DFT results

DFT (r2SCAN) predicts that a dilute Yb impurity in Hf3Zr2N4 (hafnium zirconium nitride) (C2/m) has an E_sol(Yb) of -0.22 eV, an enthalpy of solution of Yb at saturation of -0.04 eV and a relaxation volume of the Yb solute of 3.4 Å^3.